First-principles data

[rev-vdW-DF2] CH2CC adsorbed on Mo(110): net QTAIM charge on the adsorbate = -1.36 e, adsorbate-induced work function change, one adsorbate per 1.12 nm² = -0.08 eV, highest harmonic vibrational frequency of the adsorbate = 3070 1/cm
[rev-vdW-DF2] O atom adsorbed on the Si-terminated TaSi2(10-12) surface (remark: the surface itself rearranges): net QTAIM charge on the adsorbate = -1.42 e, adsorbate-induced work function change, one adsorbate per 1.53 nm² = -0.03 eV, highest harmonic vibrational frequency of the adsorbate = 519 1/cm
[rev-vdW-DF2] atomic H adsorbate/HfN(100) (mixed Hf/N termination) (remark: the program warned about an electronic state): net QTAIM charge on the adsorbate = -0.60 e, adsorbate-induced work function change, one adsorbate per 1.03 nm² = 0.42 eV, highest harmonic vibrational frequency of the adsorbate = 1489 1/cm
[rev-vdW-DF2] CH3C adsorbate on Ni-terminated δ-Ni2Si(100) (lattice axes b < a < c): net QTAIM charge on the adsorbate = -0.93 e, adsorbate-induced work function change, one adsorbate per 1.05 nm² = -0.50 eV, highest harmonic vibrational frequency of the adsorbate = 3009 1/cm
[r²SCAN+rVV10] Se(SiMe3)2 adsorbed on bare Cu(111), molecular adsorption, coverage 0.67 nm⁻² (remark: at best metastable, as a reacted form is lower in r2SCAN+rVV10): net atoms-in-molecules (Bader) charge on the adsorbate = 0.09 e, ΔWF on adsorption = -1.22 eV
[rev-vdW-DF2] C2H5 adsorbed on the Si-terminated CoSi2(111) surface: net QTAIM charge on the adsorbate = -0.57 e, adsorbate-induced work function change, one adsorbate per 1.12 nm² = -0.28 eV, highest harmonic vibrational frequency of the adsorbate = 2996 1/cm
[rev-vdW-DF2] Al(CH3)3 on Al/Sc-terminated Al3Sc(111) in the presence of preadsorbed scandium (10.3 × 10¹⁴ atoms/cm²), cell cross-section 1.16 nm^2 (remark: the surface itself rearranges; the program warned about an electronic state): net QTAIM charge on the adsorbate = -1.66 e, adsorption-induced work function shift Δφ = -0.51 eV, highest harmonic vibrational frequency of the adsorbate = 2997 1/cm
[rev-vdW-DF2] SiHOC(CH3)(CHC(CH3)(O)) adsorbed on Ru/Si-terminated CsCl-type RuSi(110): net QTAIM charge on the adsorbate = -0.62 e, adsorbate-induced work function change, one adsorbate per 0.97 nm² = -0.66 eV, highest harmonic vibrational frequency of the adsorbate = 3049 1/cm
[rev-vdW-DF2] CHCHCHCHCHO(ads) on Co(0001): net QTAIM charge on the adsorbate = -1.16 e, adsorbate-induced work function change, one adsorbate per 0.85 nm² = -0.62 eV, highest harmonic vibrational frequency of the adsorbate = 3056 1/cm
[r²SCAN+rVV10] SiCl2 on NH-covered TiN(111) (θ = 1 ML NH, next-layer N sites), molecular adsorption, coverage 1.08 nm⁻² (remark: an idealized termination): net atoms-in-molecules (Bader) charge on the adsorbate = 1.51 e, ΔWF on adsorption = 1.64 eV
[r²SCAN+rVV10] SiH(NMe2)3 adsorbed on amorphous InGaZnO4 with 6.9 OH per nm², molecular adsorption, coverage 0.86 nm⁻² (remark: one small patch, and a learned potential made the glass; the surface is metastable, as it has a lower form; at best metastable, as a reacted form is lower in r2SCAN+rVV10): net atoms-in-molecules (Bader) charge on the adsorbate = 0.19 e, change in vacuum level on adsorption = -0.42 eV
[rev-vdW-DF2] RuCl(CO)2(ads) on Ru(0001): net QTAIM charge on the adsorbate = -0.73 e, adsorbate-induced work function change, one adsorbate per 1.02 nm² = 0.31 eV, highest harmonic vibrational frequency of the adsorbate = 1784 1/cm
[r²SCAN+rVV10] CO2/m-ZrO2(-111) adsorption system, fluorinated surface with 18.0 fluorine atoms/nm², molecular adsorption, coverage 0.75 nm⁻² (remark: the surface is metastable, as it has a lower form): net atoms-in-molecules (Bader) charge on the adsorbate = 0.02 e, change in vacuum level on adsorption = -0.24 eV
[rev-vdW-DF2] C-precovered Ir(111) (3.9 C per nm²) with adsorbed CO, cell cross-section 1.03 nm^2 (remark: the search may have missed a lower arrangement of the layer): net QTAIM charge on the adsorbate = -0.07 e, adsorption-induced work function shift Δφ = 0.05 eV, highest harmonic vibrational frequency of the adsorbate = 2023 1/cm
[r²SCAN+rVV10] RuCp2 adsorbed on α-cristobalite SiO2(101) with 4.9 Si-CH3 per nm², molecular adsorption, coverage 0.61 nm⁻²: net atoms-in-molecules (Bader) charge on the adsorbate = 0.02 e, change in vacuum level on adsorption = -0.06 eV
[rev-vdW-DF2] atomic H adsorbed on Si-terminated tetragonal MoSi2(112) precovered with 4.0 N(CH3)2 per nm², cell cross-section 1.24 nm^2: net QTAIM charge on the adsorbate = -0.64 e, adsorption-induced work function shift Δφ = 0.05 eV, highest harmonic vibrational frequency of the adsorbate = 1940 1/cm
[r²SCAN+rVV10] RuCp2 adsorbed on 4H-SiC(0001), with one OH on each top Si atom, molecular adsorption, coverage 1.02 nm⁻² (remark: an idealized termination): net atoms-in-molecules (Bader) charge on the adsorbate = 0.01 e, change in vacuum level on adsorption = -0.03 eV
[r²SCAN+rVV10] AlMe2Cl adsorbed on bare amorphous Al2O3, molecular adsorption, coverage 0.90 nm⁻² (remark: one small patch, and a learned potential made the glass; at best metastable, as a reacted form is lower in r2SCAN+rVV10): net atoms-in-molecules (Bader) charge on the adsorbate = 0.02 e, change in vacuum level on adsorption = -0.02 eV
[r²SCAN+rVV10] NH3 adsorption on OH- and H-covered Si(100)-2×1, one OH and one H per dimer, all OH on the same side of the row, molecular adsorption, coverage 0.85 nm⁻²: net atoms-in-molecules (Bader) charge on the adsorbate = 0.06 e, change in vacuum level on adsorption = -0.14 eV
[r²SCAN+rVV10] clean NiSi(010) with adsorbed HI, face indexed in Pnma with b the shortest axis, molecular adsorption, coverage 0.89 nm⁻² (remark: the thin slab distorts; at best metastable, as a reacted form is lower in r2SCAN+rVV10): net atoms-in-molecules (Bader) charge on the adsorbate = 0.06 e, ΔWF on adsorption = -0.46 eV
[rev-vdW-DF2] CH2NHC(ads) on Ni(111): net QTAIM charge on the adsorbate = -0.43 e, adsorbate-induced work function change, one adsorbate per 0.85 nm² = -0.91 eV, highest harmonic vibrational frequency of the adsorbate = 3362 1/cm
[r²SCAN+rVV10] Zr(NMe2)4 adsorbed on Si0.5Ge0.5(100), with OH on each dimer's Si and H on its Ge, on alternate sides of the row, molecular adsorption, coverage 0.82 nm⁻² (remark: one random arrangement of the alloy; at best metastable, as a reacted form is lower in r2SCAN+rVV10): net atoms-in-molecules (Bader) charge on the adsorbate = -0.02 e, change in vacuum level on adsorption = -0.57 eV
[rev-vdW-DF2] cyclo[C(CHC)CHCHCHCH] adsorbed on Rh(111) precovered with 3.0 I per nm², cell cross-section 1.01 nm^2: net QTAIM charge on the adsorbate = -0.48 e, adsorption-induced work function shift Δφ = -0.35 eV, highest harmonic vibrational frequency of the adsorbate = 3113 1/cm
[r²SCAN+rVV10] OH on fluorinated β-Ga2O3(010) (2.9 terminal F and 8.7 bridging F per nm²), molecular adsorption, coverage 0.73 nm⁻² (remark: the surface is metastable, as it has a lower form): net atoms-in-molecules (Bader) charge on the adsorbate = 0.05 e, change in vacuum level on adsorption = -0.18 eV, unsigned net spin moment of the adsorbate by Hirshfeld population analysis = 0.93 μ_B